Simulation summary

MgHg (Pm-3m), r2SCAN structure / GGA-PBEsol / Fermi velocity averaged over the Fermi surface 15.3 ×10⁵ m/s
Bi3Se4 (R-3m), r2SCAN-optimized geometry / r²SCAN + spin-orbit coupling (remark: without dispersion, so weakly bound layers or chains may lie too far apart) / Fermi velocity averaged over the Fermi surface 4.39 ×10⁵ m/s